Na4Fe3ZnAs4 (space group Pmm2), -0.5% uniaxial strain along [100]; DFT-PBE; lattice constant a: 3.920 Å; lattice constant b: 7.940 Å; lattice constant c: 7.314 Å; density: 4.555 g/cm³; mean distance to the nearest neighbour: 2.628 Å; shortest distance from Fe to its first shell of neighbours: 2.416 Å
TiMoRu3Co3 (space group P4mm); DFT-r2SCAN; lattice constant a: 3.700 Å; lattice constant c: 7.411 Å; density: 10.21 g/cm³; mean distance to the nearest neighbour: 2.555 Å; shortest distance from Co to its first shell of neighbours: 2.510 Å; longest distance from Co to its first shell of neighbours: 2.617 Å